Cu₂HfS₃ (C2/m, #12), (110) face, 7.2 Å thin film by GGA-PBEsol => surface energy σ 0.6 J/m²
Nb3W2Mo2 (R-3m), (10-11) surface, 11.5 Å film by HISS (remark: doubtful: it includes the strain energy of another functional's geometry) => surface energy σ 3.7 J/m²
Sc₆Rh₅Ge (Immm, #71), (001) face, 6.8 Å thin film by HSE03 (remark: doubtful: it includes the strain energy of another functional's geometry) => surface energy σ 1.6 J/m²
CoPt₈ (I4/mmm, #139), (100) face, 8.2 Å thin film by HSE (remark: doubtful: it includes the strain energy of another functional's geometry) => surface energy σ 2.2 J/m²
Na4InBr5 (I4/m), (100) surface, 14.4 Å film by HSE => surface energy σ 0.1 J/m²
Hf₅Se₄ (I4/m, #87), (110) face, 7.3 Å thin film by r²SCAN => surface energy σ 0.6 J/m²
LaPtSbO₆ (P312, #149), (112̄0) face, 5.3 Å thin film by r²SCAN => surface energy σ 1.4 J/m²
SrNi₅P₂ (Immm, #71), (100) face, 9.1 Å thin film by PET-OMat-S (machine-learned potential) => surface energy σ 1.2 J/m²